hydroxylated monoclinic HfO2(-111) surface with 2.3 terminal and 2.3 bridging OH groups per nm², reaction O-H* + Ru(EtCp)2 → O-Ru(EtCp)* + EtCpH (Ru(EtCp)2 = bis(ethylcyclopentadienyl)ruthenium), supercell area 1.31 nm², p_gas = 10 Pa | transition-state theory on r2SCAN+rVV10 (remark: this method missed its lab check on sticking probabilities) | Arrhenius activation energy of the surface reaction starting from the adsorbed state at 250 °C 1.92 eV | lg(A/s⁻¹) for the forward reaction of the adsorbed reactant, T = 250 °C 12.7 | log10 of the first-order rate constant for reaction of the adsorbed species, in s⁻¹, at 250 °C -5.8 | log10 of the rate constant of the reverse reaction in s⁻¹ at 250 °C 8.7 | lg of the reactive collision probability at the surface at 250 °C -14.6